r2SCAN gives Ba3Lu2O6 (I4/mmm) a density of 7.20 g/cm^3, an energy relative to the most stable decomposition products of 16 meV atom⁻¹ and an E<sub>coh</sub> of 6.16 eV/atom. r2SCAN gives Sc2Hf3Ge4 (Pnma) a density of 8.78 g/cm^3, an energy relative to the most stable decomposition products of 8 meV atom⁻¹, an E<sub>coh</sub> of 5.56 eV/atom and a D(E<sub>F</sub>) of 0.58 per eV per atom.